Task: estimate the r²SCAN result for a V_C^× center in TaNbCN (Pmm2, no. 25) (32-site supercell).
Answer: DOS within ~0.4 eV of E_F 0.453 states/eV per atom

Task: estimate the GGA-PBEsol result for V4Sn3GeH4 (P-6m2).
Answer: DOS within ~0.4 eV of E_F 0.692 states/eV per atom and alloy formation enthalpy from the P-6m2 parent compounds VSnH and VGeH 23.59 meV per atom

Task: estimate the GGA-PBE result for a neutral Ir vacancy in Ir2Zn11 (I-43m) (26-atom cell).
Answer: DOS within ~0.4 eV of E_F 0.254 states/eV per atom

Q: What does GGA-PBEsol give for NiS (P-3m1, no. 164)?
A: The DOS within ~0.4 eV of E_F is 0.744 states/eV per atom.

Task: estimate the GGA-PBE result for Ge11C (P3m1, no. 156).
Answer: DOS within ~0.4 eV of E_F 0.122 states/eV per atom

Task: estimate the GGA-PBE result for TaPb2SiGe4 (P-42m, no. 111) (remark: doubtful).
Answer: DOS within ~0.4 eV of E_F 0.502 states/eV per atom

Q: What does GGA-PBEsol give for ordered Hf0.125Ti0.875Si (Pm, no. 6)?
A: The DOS within ~0.4 eV of E_F is 0.389 states/eV per atom.

Q: What does r²SCAN+rVV10 give for NbWMo2S8 (Pmm2, no. 25)?
A: The DOS within ~0.4 eV of E_F is 0.214 states/eV per atom.

Task: estimate the MS2 result for CuCo2S4 (Fd-3m, no. 227).
Answer: DOS within ~0.4 eV of E_F 0.398 states/eV per atom

Task: estimate the GGA-PBE result for PdTeSe (P3m1).
Answer: DOS within ~0.4 eV of E_F 0.433 states/eV per atom

Task: estimate the revTPSS result for a Pb_Al center (next to 4 Al and 8 Pt) in Pt5Al3 (Pbam, no. 55) (site fraction 1/12).
Answer: DOS within ~0.4 eV of E_F 0.306 states/eV per atom

Q: What does GGA-PBEsol give for a V_Ag^× center (next to 4 Ag and 8 Au) in Ag3Au5 (I4/mmm, no. 139) (32-site supercell)?
A: The DOS within ~0.4 eV of E_F is 0.271 states/eV per atom.

Task: estimate the optB88-vdW result for a sheet of ordered W0.5Mo0.5Te2.
Answer: DOS within ~0.4 eV of E_F 0.244 states/eV per atom

Q: What does r²SCAN give for a V_Cu^× center in fluorite-type Al2Cu (48-site supercell)?
A: The DOS within ~0.4 eV of E_F is 0.289 states/eV per atom.

Q: What does r²SCAN give for Co substituting for Ni in PtNiSi2 (Pmn21) (1 in 8)?
A: The DOS within ~0.4 eV of E_F is 0.244 states/eV per atom.

Task: estimate the GGA-PBE result for HfZr2N3 (P-3m1, no. 164).
Answer: DOS within ~0.4 eV of E_F 0.332 states/eV per atom, G_H 155.8 GPa, Young's modulus (Voigt–Reuss–Hill average) 388.2 GPa, elastic modulus C11 450.9 GPa, elastic modulus C12 142.7 GPa and elastic modulus C13 172.2 GPa

Task: estimate the GGA-PBE result for In4Sn3Pb (I-42m).
Answer: DOS within ~0.4 eV of E_F 0.546 states/eV per atom

Q: What does r²SCAN give for a Si_Ti^× center in LuTiSi (P4/nmm, no. 129) (24-site supercell)?
A: The DOS within ~0.4 eV of E_F is 0.742 states/eV per atom.

Task: estimate the AM05 result for YThN2 (P4/mmm, no. 123).
Answer: DOS within ~0.4 eV of E_F 0.271 states/eV per atom

Task: estimate the GGA-PBE result for a Bi_Se center (site 3 of 4) in ordered Ta0.5Nb0.5WSe4 (Pmm2, no. 25) (site fraction 1/16).
Answer: DOS within ~0.4 eV of E_F 0.315 states/eV per atom

Task: estimate the GGA-PBE result for PdNiGeSi (P21/m, no. 11).
Answer: DOS within ~0.4 eV of E_F 0.339 states/eV per atom

Task: estimate the GGA-PBEsol result for LaPt2Si2 (P4/nmm, no. 129).
Answer: DOS within ~0.4 eV of E_F 0.499 states/eV per atom

Task: estimate the r²SCAN result for Hf3ZrTi2N6 (Pm, no. 6).
Answer: DOS within ~0.4 eV of E_F 0.342 states/eV per atom

Task: estimate the GGA-PBEsol result for Mn substituting for Ni (site 3 of 3) in CuNiS2 (P3m1) (1 in 9).
Answer: DOS within ~0.4 eV of E_F 0.480 states/eV per atom, spin polarization near the Fermi level 6.75 % and largest on-site spin moment 2.818 μ_B

Task: estimate the LAK result for ordered CoNiAs1.5P0.5 (Pmm2, no. 25).
Answer: DOS within ~0.4 eV of E_F 0.534 states/eV per atom

Task: estimate the GGA-PBE result for Sn2Si6GeC7 (Imm2, no. 44).
Answer: DOS within ~0.4 eV of E_F 0.102 states/eV per atom and alloy formation enthalpy from the Amm2 parent compounds SnSi3Ge4 and SnSi3C4 301.2 meV per atom

Task: estimate the revTPSS result for a V_Ru^× center (next to 8 Ru and 6 Si) in Ru5Si3 (Pbam, no. 55) (32-site supercell).
Answer: DOS within ~0.4 eV of E_F 0.691 states/eV per atom

Task: estimate the GGA-PBEsol result for an Ag_Pd center (next to 4 Pd and 8 Ti) in Ti2Pd3 (Cmcm, no. 63) (Ag doping level: 8.33%).
Answer: DOS within ~0.4 eV of E_F 0.901 states/eV per atom

Q: What does MS2 give for a C_N center (site 3 of 3) in ordered Hf0.6Zr0.4N (Immm, no. 71) (C doping level: 10%) (remark: doubtful: the k-mesh, or the interpolation on it, may be too coarse)?
A: The DOS within ~0.4 eV of E_F is 0.280 states/eV per atom.

Task: estimate the AM05 result for C15 CaPd2 (Fd-3m).
Answer: DOS within ~0.4 eV of E_F 0.506 states/eV per atom

Task: estimate the r²SCAN result for a Zn_Al center (site 2 of 5) in Ti4CoAl7 (Pmmm, no. 47) (Zn doping level: 14.3%) (remark: not the ground state).
Answer: DOS within ~0.4 eV of E_F 0.518 states/eV per atom, spin polarization near the Fermi level -10.36 %, total spin magnetic moment of the cell 1.974 μ_B and largest on-site spin moment 1.653 μ_B

Task: estimate the PBE+D3(BJ) result for β-AuSe (C2/m).
Answer: DOS within ~0.4 eV of E_F 0.186 states/eV per atom